DFT results

According to r2SCAN, SmCuSn [#194] has an optical reflectivity R at 450 nm of 33 %, an optical reflectivity R at 550 nm of 42 %, an optical reflectivity R at 633 nm of 52 % and an optical reflectivity R at 650 nm of 55 %. According to r2SCAN, Ca₃LaZn₈ [#156] has an optical reflectivity R at 450 nm of 67 %, an optical reflectivity R at 550 nm of 67 %, an optical reflectivity R at 633 nm of 70 % and an optical reflectivity R at 650 nm of 70 %. At the r2SCAN level, VGe2 [I4/mmm] shows an optical reflectivity R at 450 nm of 53 %, an optical reflectivity R at 550 nm of 56 %, an optical reflectivity R at 633 nm of 51 % and an optical reflectivity R at 650 nm of 50 %. According to r2SCAN+rVV10, La₃As₂S [#71] has an optical reflectivity R at 450 nm of 28 %, an optical reflectivity R at 550 nm of 29 %, an optical reflectivity R at 633 nm of 28 % and an optical reflectivity R at 650 nm of 27 %. According to r2SCAN, V₃Mn₃Si₂ [#155] has an optical reflectivity R at 450 nm of 58 %, an optical reflectivity R at 550 nm of 60 %, an optical reflectivity R at 633 nm of 58 % and an optical reflectivity R at 650 nm of 58 %. According to r2SCAN, SrZn₂GaSi [#107] has an optical reflectivity R at 450 nm of 52 %, an optical reflectivity R at 550 nm of 48 %, an optical reflectivity R at 633 nm of 48 % and an optical reflectivity R at 650 nm of 47 %. At the r2SCAN level, Hf₄Pd₁₅Al [#123] shows an optical reflectivity R at 450 nm of 63 %, an optical reflectivity R at 550 nm of 61 %, an optical reflectivity R at 633 nm of 57 % and an optical reflectivity R at 650 nm of 57 %. At the r2SCAN level, Au4GaSn [C2/m] shows an optical reflectivity R at 450 nm of 67 %, an optical reflectivity R at 550 nm of 69 %, an optical reflectivity R at 633 nm of 72 % and an optical reflectivity R at 650 nm of 73 %. According to r2SCAN, Ca₃PdAl₃ [#12] has an optical reflectivity R at 450 nm of 60 %, an optical reflectivity R at 550 nm of 66 %, an optical reflectivity R at 633 nm of 67 % and an optical reflectivity R at 650 nm of 68 %. According to r2SCAN, Ta5N6 [P63/mcm] has an optical reflectivity R at 450 nm of 46 %, an optical reflectivity R at 550 nm of 46 %, an optical reflectivity R at 633 nm of 49 % and an optical reflectivity R at 650 nm of 50 %. According to r2SCAN, Er₂Ni₃Si₅ [#72] has an optical reflectivity R at 450 nm of 48 %, an optical reflectivity R at 550 nm of 48 %, an optical reflectivity R at 633 nm of 48 % and an optical reflectivity R at 650 nm of 49 %. At the r2SCAN level, HfNb₂In [#123] shows an optical reflectivity R at 450 nm of 57 %, an optical reflectivity R at 550 nm of 56 %, an optical reflectivity R at 633 nm of 56 % and an optical reflectivity R at 650 nm of 57 %. At the r2SCAN+U level, cubic BaFeO3 [Pm-3m] shows an optical reflectivity R at 450 nm of 37 %, an optical reflectivity R at 550 nm of 23 %, an optical reflectivity R at 633 nm of 29 % and an optical reflectivity R at 650 nm of 30 %. According to r2SCAN, Ti₂PtGa₂ [#127] has an optical reflectivity R at 450 nm of 50 %, an optical reflectivity R at 550 nm of 53 %, an optical reflectivity R at 633 nm of 52 % and an optical reflectivity R at 650 nm of 51 %. At the r2SCAN level, Mg3RhAl3Si2 [P-62m] shows an optical reflectivity R at 450 nm of 50 %, an optical reflectivity R at 550 nm of 54 %, an optical reflectivity R at 633 nm of 55 % and an optical reflectivity R at 650 nm of 54 %. According to r2SCAN, ZnGaSn [#107] has an optical reflectivity R at 450 nm of 91 %, an optical reflectivity R at 550 nm of 90 %, an optical reflectivity R at 633 nm of 91 % and an optical reflectivity R at 650 nm of 91 %. At the r2SCAN level, Y₂Pt₅Cu₅ [#47] shows an optical reflectivity R at 450 nm of 63 %, an optical reflectivity R at 550 nm of 63 %, an optical reflectivity R at 633 nm of 62 % and an optical reflectivity R at 650 nm of 62 %. According to r2SCAN, La₃MgIn₂ [#123] has an optical reflectivity R at 450 nm of 58 %, an optical reflectivity R at 550 nm of 61 %, an optical reflectivity R at 633 nm of 54 % and an optical reflectivity R at 650 nm of 54 %. According to r2SCAN, Ti₃NbN [#12] has an optical reflectivity R at 450 nm of 51 %, an optical reflectivity R at 550 nm of 55 %, an optical reflectivity R at 633 nm of 58 % and an optical reflectivity R at 650 nm of 58 %. According to r2SCAN, LaPtH5 [C2/c] has an optical reflectivity R at 450 nm of 22 %, an optical reflectivity R at 550 nm of 26 %, an optical reflectivity R at 633 nm of 27 % and an optical reflectivity R at 650 nm of 27 %. According to r2SCAN, Y3Pd12Al [P4/mmm] has an optical reflectivity R at 450 nm of 56 %, an optical reflectivity R at 550 nm of 52 %, an optical reflectivity R at 633 nm of 49 % and an optical reflectivity R at 650 nm of 48 %. According to r2SCAN, Sc2Rh2GaAl3 [Cm] has an optical reflectivity R at 450 nm of 46 %, an optical reflectivity R at 550 nm of 51 %, an optical reflectivity R at 633 nm of 56 % and an optical reflectivity R at 650 nm of 57 %. At the r2SCAN level, VCrIrSi [#216] shows an optical reflectivity R at 450 nm of 62 %, an optical reflectivity R at 550 nm of 61 %, an optical reflectivity R at 633 nm of 63 % and an optical reflectivity R at 650 nm of 62 %. According to r2SCAN, Pt2AuB [R3m] has an optical reflectivity R at 450 nm of 47 %, an optical reflectivity R at 550 nm of 54 %, an optical reflectivity R at 633 nm of 57 % and an optical reflectivity R at 650 nm of 57 %. According to r2SCAN, YCoGe₃ [#107] has an optical reflectivity R at 450 nm of 55 %, an optical reflectivity R at 550 nm of 58 %, an optical reflectivity R at 633 nm of 59 % and an optical reflectivity R at 650 nm of 59 %. At the r2SCAN level, Ba₃Pt₇B₂ [#166] shows an optical reflectivity R at 450 nm of 46 %, an optical reflectivity R at 550 nm of 46 %, an optical reflectivity R at 633 nm of 52 % and an optical reflectivity R at 650 nm of 54 %. According to r2SCAN, Y₂MgGeC [#123] has an optical reflectivity R at 450 nm of 42 %, an optical reflectivity R at 550 nm of 48 %, an optical reflectivity R at 633 nm of 45 % and an optical reflectivity R at 650 nm of 45 %. According to r2SCAN, Y₄SiAs₂Se [#119] has an optical reflectivity R at 450 nm of 34 %, an optical reflectivity R at 550 nm of 35 %, an optical reflectivity R at 633 nm of 35 % and an optical reflectivity R at 650 nm of 35 %. According to r2SCAN, Hf₄RuZn₃ [#123] has an optical reflectivity R at 450 nm of 53 %, an optical reflectivity R at 550 nm of 54 %, an optical reflectivity R at 633 nm of 60 % and an optical reflectivity R at 650 nm of 60 %. According to r2SCAN, HfSnAs₂ [#187] has an optical reflectivity R at 450 nm of 54 %, an optical reflectivity R at 550 nm of 50 %, an optical reflectivity R at 633 nm of 52 % and an optical reflectivity R at 650 nm of 53 %. At the r2SCAN level, Pt2InSe3 [P-3m1] shows an optical reflectivity R at 450 nm of 46 %, an optical reflectivity R at 550 nm of 45 %, an optical reflectivity R at 633 nm of 44 % and an optical reflectivity R at 650 nm of 45 %. At the r2SCAN level, MgNb₂C [#194] shows an optical reflectivity R at 450 nm of 42 %, an optical reflectivity R at 550 nm of 52 %, an optical reflectivity R at 633 nm of 53 % and an optical reflectivity R at 650 nm of 53 %.